DFT results

PBEsol run on Pt2Zn4InSi [P-6m2] finished: formation enthalpy = -0.26 eV per atom
SevenNet-l3i5 (machine-learned potential) run on Nb2Mg3Se8 [C2/m, monoclinic] finished: formation enthalpy = -0.80 eV per atom
HSE06+D3(BJ) run on Na2La2BiCl5 [I4/mmm] (remark: doubtful: it includes the strain energy of another functional's geometry) finished: formation enthalpy = -1.85 eV per atom
SevenNet-0 (machine-learned potential) run on AlGaIn6N6P2 [Cm] finished: formation enthalpy = -0.05 eV per atom
r2SCAN+rVV10 run on Al2W3Mo2Ta [C2, monoclinic] (remark: doubtful: it includes the strain energy of another functional's geometry) finished: formation enthalpy = -0.17 eV per atom
r2SCAN run on copper aluminum disulfide (CuAlS2) [Pmn2_1, orthorhombic] finished: formation enthalpy = -0.89 eV per atom
HSE06+D3(BJ) run on MoHfS2Te2 [P3m1, trigonal] (remark: doubtful: it includes the strain energy of another functional's geometry) finished: formation enthalpy = -0.84 eV per atom
SevenNet-l3i5 (machine-learned potential) run on PbRuO3 [P63/mmc] finished: formation enthalpy = -0.92 eV per atom
r2SCAN run on Mo4InAlC2 [P-6m2] finished: formation enthalpy = -0.12 eV per atom
vdW-DF3-opt1 run on InCs2H4F [P4/mmm, tetragonal] (remark: doubtful: it includes the strain energy of another functional's geometry) finished: formation enthalpy = -0.69 eV per atom
MS-B86bl run on ZnCd2Se2Te [I-4m2, tetragonal] (remark: doubtful: it includes the strain energy of another functional's geometry) finished: formation enthalpy = -0.51 eV per atom
rVV10 run on Ir6NbTi5 [Immm, orthorhombic] (remark: doubtful: it includes the strain energy of another functional's geometry) finished: formation enthalpy = -0.81 eV per atom
r2SCAN run on Ti3V2 [R-3m] finished: formation enthalpy = 0.08 eV per atom
PET-MAD-S 1.6 (machine-learned potential) run on WTi2S2Se4 [P3m1, trigonal] (remark: doubtful: it includes the strain energy of another functional's geometry) finished: formation enthalpy = -1.03 eV per atom
PET-OMat-S (machine-learned potential) run on PtTi2SiGe [Immm, orthorhombic] finished: formation enthalpy = -0.77 eV per atom
PBEsol run on Hg3PbTe4 [Cm, monoclinic] (remark: doubtful: a label or description may not fit the structure that was computed) finished: formation enthalpy = -0.09 eV per atom
MACE-MPA-0+D3(BJ) (machine-learned potential) run on NbCu3O4 [I-42m, tetragonal] finished: formation enthalpy = -1.23 eV per atom
MACE-MPA-0 (machine-learned potential) run on Pt2Ti [I4_1/amd, tetragonal] finished: formation enthalpy = -0.89 eV per atom
RPA@r2SCAN run on B2PSb [I-42d, tetragonal] finished: formation enthalpy = -0.08 eV per atom
rSCAN run on ordered Hg0.2Mg0.8S [I-4, tetragonal] (remark: doubtful: it includes the strain energy of another functional's geometry) finished: formation enthalpy = -1.39 eV per atom
r2SCAN+SOC run on Nb6HfC2N5 [Imm2, orthorhombic] (remark: doubtful: it includes the strain energy of another functional's geometry) finished: formation enthalpy = -1.11 eV per atom
PBEsol run on RhCaCl6 [R-3, rhombohedral] finished: formation enthalpy = -1.21 eV per atom
rVV10 run on MoTa4S10 [R3m, rhombohedral] finished: formation enthalpy = -1.11 eV per atom
r2SCAN+D3(BJ) run on oxygen difluoride (OF2) [Fm-3m, cubic] finished: formation enthalpy = 1.46 eV per atom
MS1 run on RbSiTe2 [I4/mcm, tetragonal] (remark: doubtful: it includes the strain energy of another functional's geometry) finished: formation enthalpy = -0.34 eV per atom
LAK run on CdSn4PbSe6 [P2/m, monoclinic] (remark: doubtful: it includes the strain energy of another functional's geometry) finished: formation enthalpy = -0.41 eV per atom
RPA@r2SCAN run on La2SnBr2 [R-3m] finished: formation enthalpy = -1.60 eV per atom
PBEsol run on Co3Ge2 [P4/mmm, tetragonal] finished: formation enthalpy = -0.07 eV per atom
BLYP run on Zr2VGe6 [C222] finished: formation enthalpy = -0.15 eV per atom
mBEEF run on CuAuCs2Te2 [C2/m, monoclinic] finished: formation enthalpy = -0.86 eV per atom
HSE06 run on Cu7MgS5Se3 [P3m1, trigonal] (remark: doubtful: it includes the strain energy of another functional's geometry) finished: formation enthalpy = -0.19 eV per atom
rVV10 run on C18H12N2Te2 [C2, monoclinic] finished: formation enthalpy = 0.05 eV per atom